{"compound": "CrCl3", "system": "sheet, -1.5% biaxial strain in its plane", "method": "LDA", "largest spin moment on one atom [μB]": 2.666}
{"compound": "BiVTe3", "system": "two-dimensional (2D) nanosheet, with the lattice vectors of BiSbTe3", "method": "PBE", "largest spin moment on one atom [μB]": 2.136}